Calculated properties

| Compound | Symmetry | Method | Calculated band gap [eV] |
|---|---|---|---|
| Nb2RuCu | No. 123 | MS-PBEl | 0.00 |
| InAl2BP4 | P3m1 | GGA-PBEsol | 0.18 |